Calculated properties

Within HISS, interstitial Ir in monoclinic HfO2 [P21/c] (net spin 1 μB at charge +4 and 0 μB at charge +3) (remark: an unsure charge correction; such values missed their lab check) is found to have a relaxation energy (charge +4, from the geometry of charge +3) of 0.92 eV, a Huang Rhys factor (charge +4, from the geometry of charge +3) of 19, an effective phonon energy (charge +4, along the +4/+3 configuration coordinate) of 40 meV, a relaxation energy (charge +3, from the geometry of charge +4) of 0.94 eV, a Huang Rhys factor (charge +3, from the geometry of charge +4) of 20 and an effective phonon energy (charge +3, along the +4/+3 configuration coordinate) of 39 meV.
Within DD-r2SCAN, interstitial Fe in low quartz (silica) (net magnetization 4 μB (q = +2), 3 μB (q = +1)) (remark: such values missed their lab check) is found to have a relaxation energy (charge +2, from the geometry of charge +1) of 1.11 eV and a relaxation energy (charge +1, from the geometry of charge +2) of 1.30 eV.
Within HSE06, Zn on Si's site in diamond cubic Si [Fd-3m] (net spin 2 μB at charge 0 and 1 μB at charge -1) (remark: the spin is unsure; from an extrapolated curve; such values missed their lab check) is found to have a relaxation energy (charge 0, from the geometry of charge -1) of 0.10 eV and a Huang Rhys factor (charge 0, from the geometry of charge -1) of 5.4.
A P atom occupying an O lattice site in monoclinic IGZO [P2/m] (cation-ordered structure, O site coordinated by 3 In + 1 Zn, average distance 2.12 Å, total magnetic moment 0 μB for q = +7 and 1 μB for q = +6, metastable configuration for q = +6) was studied in r2SCAN (remark: it has rearranged away from the named sites; one charge is never the lowest (negative U); an unsure charge correction; from an extrapolated curve; such values missed their lab check), where its relaxation energy (charge +6, from the geometry of charge +7) equals 0.91 eV and its Huang Rhys factor (charge +6, from the geometry of charge +7) equals 48.
Within DD-r2SCAN, a Cd atom occupying a Si lattice site in beta-silicon nitride (net magnetization 1 μB (q = -1), 0 μB (q = -2)) (remark: such values missed their lab check) is found to have a relaxation energy (charge -1, from the geometry of charge -2) of 0.84 eV, a Huang Rhys factor (charge -1, from the geometry of charge -2) of 14, an effective phonon energy (charge -1, along the -1/-2 configuration coordinate) of 52 meV, a relaxation energy (charge -2, from the geometry of charge -1) of 0.95 eV, a Huang Rhys factor (charge -2, from the geometry of charge -1) of 14 and an effective phonon energy (charge -2, along the -1/-2 configuration coordinate) of 60 meV.
A vacancy on the Si sublattice paired with a F atom occupying a C lattice site in 4H-silicon carbide (on the hexagonal site of C and the quasi-cubic site of Si, magnetic moment 0 μB at charge -1 and 1 μB at charge -2, metastable configuration at charge -2) was studied in r2SCAN (remark: a lower electronic state was found; such values missed their lab check), where its relaxation energy (charge -1, from the geometry of charge -2) equals 0.63 eV, its Huang Rhys factor (charge -1, from the geometry of charge -2) equals 14, its effective phonon energy (charge -1, along the -1/-2 configuration coordinate) equals 42 meV, its relaxation energy (charge -2, from the geometry of charge -1) equals 0.45 eV, its Huang Rhys factor (charge -2, from the geometry of charge -1) equals 10 and its effective phonon energy (charge -2, along the -1/-2 configuration coordinate) equals 38 meV.
Within DD-r2SCAN, interstitial H paired with a Ge atom occupying a Ga lattice site in wurtzite gallium nitride (net spin moment: 0 μB for charge +2, 1 μB for charge +1, metastable defect configuration for charge +2) (remark: one charge is never the lowest (negative U); the pair isn't bound at some charges; from an extrapolated curve; such values missed their lab check) is found to have a relaxation energy (charge +1, from the geometry of charge +2) of 1.91 eV and a Huang Rhys factor (charge +1, from the geometry of charge +2) of 61.